According to r2SCAN, Cd₂GeSe₄ in Aem2 has a volumetric mass density of 5.329 g/cm^3, an average distance from each atom to its closest neighbor of 2.467 Å, a unit cell dimension a of 8.125 Å, a b-axis length of 7.994 Å and a c of 11.77 Å.

According to PET-OMat-S (machine-learned potential), Co₇Ag₂Ru₃ in P3m1 has a volume per atom of 13 Å³ per atom.